When In_Pt at the 1/2⟨110⟩ edge dislocation in cubic Pt (space group Fm-3m, no. 225) (Burgers vector b = 1/2⟨110⟩, ξ = ⟨112⟩, glide on (111), linear defect density of 1 per 9.6 Å) is calculated with DFT (PBEsol), the distance from In to its nearest atom (at the core) is 2.66 Å, the Löwdin charge of In (at the core) is -0.63 e, the distance of its best site from the core's centre is 1.4 Å and the excess Voronoi volume of its best site in the clean core is 8.3 %.